Simulation summary

Calculations on C9H8ClNO3 (space group P-1) (at 3 GPa) with mBJ (remark: doubtful) yield an orientationally averaged effective hole mass (harmonic average) of 5.385 m_e.

Calculations on infinite-layer YNiO2 with mBEEF (remark: doubtful) yield a magnetic moment per atom of 0.2 μB/atom.

Calculations on tetragonal indium aluminum selenide InAlSe2 (space group P4/mmm, #123) with PBEsol yield a lowest zone-center optical phonon frequency (negative if imaginary) of 50.78 cm⁻¹.

Calculations on Na2FeSnSe4 (space group I-4) with HSE06 (remark: not the ground state) yield a magnetic moment per atom of 0.0 μB/atom.

Calculations on orthorhombic scandium iron oxide Sc3FeO6 (space group Cmc21, #36) (in the ferromagnetic phase) with r²SCAN yield a theoretical band gap Eg of 2.2 eV.

With PET-MAD-S 1.6 (machine-learned potential), we obtain for monoclinic In6N3As2Sb (space group Cm, #8) a formation energy of 0.0 eV/atom.

With SevenNet-l3i5 (machine-learned potential), we obtain for Ru3RhCo6 (space group P3m1) (+4.5% uniaxial strain along [1-100]) a strain energy per atom of 15.24 meV atom⁻¹ and an applied uniaxial stress (σ > 0 for tension) of 8.514 GPa.

Calculations on L12 TiPt3 (space group Pm-3m, #221) (ε_[001] = +0.5%, uniaxial) with PET-OMAD-S (machine-learned potential) yield a strain energy per atom of 0.278 meV atom⁻¹ and an applied uniaxial stress (σ > 0 for tension) of 1.198 GPa.